LiP5 (Pna2_1) was studied in HSE06 with spin–orbit coupling, where its undoped conductivity over relaxation time (a, 900 K) equals 3.8e-05 ×10¹⁸ per Ω m s, its undoped conductivity over relaxation time (b, 900 K) equals 5.5e-05 ×10¹⁸ per Ω m s and its undoped conductivity over relaxation time (c, 900 K) equals 7.5e-05 ×10¹⁸ per Ω m s.
Within r²SCAN, KNaGdNbO5 (P4/nmm) is found to have a vibrational free energy (50 K) of 57 meV/atom, a vibrational free energy (100 K) of 55 meV/atom, a vibrational free energy (200 K) of 43 meV/atom, a vibrational free energy (298 K) of 22 meV/atom, a vibrational free energy (600 K) of -79 meV/atom and a vibrational free energy (1000 K) of -269 meV/atom.
Positive charge carriers (holes) in rhombohedral LaWN3 was studied in r²SCAN with spin–orbit coupling (remark: The undoped crystal's own electrons and holes change the coefficient by 10 μV/K or more up to 10¹⁸ per cm³ at 900 K, and the second set's often at heavier doping and lower temperature too. Those values hang on the gap, and on giving electrons and holes the same relaxation time. r2SCAN usually makes a gap too narrow. HSE06 gives these bands a gap of 1.91 eV), where its Seebeck coefficient at 900 K (doping 1e+18 per cm³) equals 752 μV/K, its Seebeck coefficient at 900 K (doping 1e+19 per cm³) equals 589 μV/K, its Seebeck coefficient at 900 K (doping 1e+20 per cm³) equals 392 μV/K and its Seebeck coefficient at 900 K (doping 1e+21 per cm³) equals 202 μV/K.
Within r²SCAN+rVV10, Ca6N2Te3 (R-3c) is found to have an energy of formation of -1.58 eV per atom.